Compound & Symmetry & Case & Theory & Remark & Result \\
\hline
amorphous SiO$_2$ with 4.1 OH per 100 Å² of surface & - & reaction [C4H9O3P]H* + MoCl5 → [C4H9O3P]MoCl4* + HCl at a full inhibitor layer of butylphosphonic acid (bound by BuPO3H2 + OH* → PC4H10O3* + H2O; 3.4 per nm²), lateral cell area 1.45 nm², under 10 Pa of gas & transition-state theory on HSE06-D3(BJ)//r2SCAN+rVV10 & not checked against measurements; an unconfirmed saddle; one patch of a glass that a learned potential made; the slab has a lower form; with estimated vibrations & Arrhenius activation energy of the reaction from the adsorbed state (400 °C) 0.64 eV; log10 of the rate constant of the reaction from the adsorbed state in s⁻¹ (400 °C) 7.4; log10 of the reaction probability per collision (400 °C) -4.3 \\
clean Cu(111) & - & reaction [C4H10N]* + Ru(EtCp)2 → EtCp* + [C4H10N]Ru(EtCp) (Ru(EtCp)2 = bis(ethylcyclopentadienyl)ruthenium) at a full inhibitor layer of butylamine (bound by BuNH2 → C4H10N* + ½ H2; 6.1 per nm²), less one molecule per cell,, 1.48 nm² supercell & r2SCAN+rVV10 & not checked against measurements; a higher saddle may lie on the way; an inhibitor lifts off the surface, over an unknown barrier; from a constrained structure, not a true saddle; includes a rearrangement of the surface; the reference layer relaxed to a lower form; the top may be a constrained point on the way into the layer & transition-state energy (relative to the separated reactants) 2.03 eV; activation barrier (from the adsorbed state) 2.77 eV \\
polar orthorhombic (Pca21) Hf0.5Zr0.5O2 with Ca on 3.12% of the cation sites and compensating vacancies on 1.56% of the O sites & - & (001) film at +3% biaxial strain, one quasi-random Zr16Hf15CaO63 cell, single domain, axis 1 the long one and 3 along the polarization as counted from fluorite & r2SCAN+rVV10 & not checked against measurements & elastic constant C11 147 GPa; elastic constant C22 333 GPa; elastic constant C33 328 GPa; elastic constant C23 94 GPa; elastic constant C13 41 GPa; elastic constant C12 22 GPa \\
the aqueous cleavage of the Ge-O bond of Ge(OH)3-OGe(OH)3 (a cluster model of GeO2) by acid hydrolysis with H3O⁺ & - & 3 further explicit waters, etchant at 1 mol/L, associative path & ωB97M-V/SMD//B3LYP-D4 & this method missed its lab check; probably too high, as the hydronium must stay beside the bond & Gibbs energy barrier at 25 °C (largest rise from the reactants or any minimum reached first) 54.9 kJ/mol; log10 of the Eyring rate per bond in s⁻¹ (25 °C, 1 mol/L of etchant) 3.2; log10 of the second-order Eyring rate constant per bond in L mol⁻¹ s⁻¹ (25 °C, dilute limit) 3.2 \\
AlIn$_3$As$_4$ & P-43m, no. 215 & substitutional fluorine impurity at the arsenic site, ordered alloy & r2SCAN+rVV10 with HSE06 band edges & - & zero phonon line (hole capture at charge +1) 0.63 eV; relaxation energy (hole capture at charge +1) 0.80 eV; mean phonon energy (hole capture at charge +1) 11 meV; lower bound on the Huang Rhys factor (hole capture at charge +1) 72.9; classical barrier to nonradiative capture (hole capture at charge +1) 0.01 eV \\
reaction 2 AlH3(N(CH3)3)(g) + MoI4(g) → Mo(s) + 2 AlHI2(g) + 2 N(CH3)3(g) + 2 H2(g) & - & - & rev-vdW-DF2 & this method missed its lab check, putting depositions too far uphill & electronic reaction energy -1.87 eV; reaction free energy with each gas at 1 bar (200 °C) -3.93 eV; reaction free energy with each gas at 1 bar (300 °C) -4.32 eV; reaction free energy with each gas at 1 bar (400 °C) -4.71 eV \\
amorphous Ga2O3 & - & one H2O molecule, at one cell's bottleneck, centred 1.86 Å from the nearest atom of the undisturbed glass, closest contact H to O 1.37 Å & r2SCAN+rVV10 & not checked against measurements; a learned potential made the glass; for the intact gas, which may also react with the glass; the gas reacts beyond the saddle; one of the path's saddles is unconfirmed, so the barrier may be too low & barrier to permeation (highest point of the easiest path through the glass, relative to the free gas) 2.11 eV; zero-point correction to the barrier to permeation 0.13 eV \\
removal of one chlorine atom from an isolated IrHCl$_2$ molecule to leave IrHCl & - & - & CCSD(T)//ωB97X-D3(BJ) & not checked against measurements & bond dissociation energy at 0 K 3.78 eV \\
gas-phase reaction Pt(MeCp)(CH3)3 → Pt(CH3)2 + cyclo[C(CH3)CHCH(CH3)CHCH] & - & - & CCSD(T)//PBE0-D3(BJ) & the same calculation in ωB97M-V missed its lab check on main-group barriers & activation enthalpy at 298 K (one step) 191.9 kJ/mol \\
gaseous BiBr2⁻ & - & triplet, anion of: bismuth dibromide & PBE0-D3(BJ)//ωB97X-D3(BJ) & - & electronic energy of the singlet relative to the triplet 0.27 eV \\
Al at the Cu(111)/TaN(0001) coincidence interface with N-terminated WC-type TaN & - & substitutional on Cu (2.9 Å from the interface plane, one solute per 0.66 nm²), 4:3 commensurate cells, misorientation 30°, TaN strains -0.6% and -0.6% & r2SCAN & not checked against measurements; an idealized interface, with no sites tried inside the TaN & segregation energy from a substitutional site in bulk Cu (negative if bound) 0.00 eV \\
InGaZnO$_4$ in a low-density amorphous state at 5.24 g/cm³ & - & Zn atom (bonded to 3 O; 2.57 Å from the defect) at an O vacancy (charge 0; the missing O was bonded to 2 In and 2 Zn; nearest metals In at 2.1 Å, In at 2.1 Å, Zn at 2.5 Å, Zn at 2.6 Å and Ga at 3.7 Å) & r2SCAN & not checked against measurements; a learned potential made the glass; includes a lasting rearrangement of the glass; with the core hole its sign may differ & initial-state Zn 1s binding-energy shift (relative to its element's mean in the defect-free film) 0.67 eV; initial-state Zn 1s binding-energy shift (relative to the same atom without the defect) -0.13 eV \\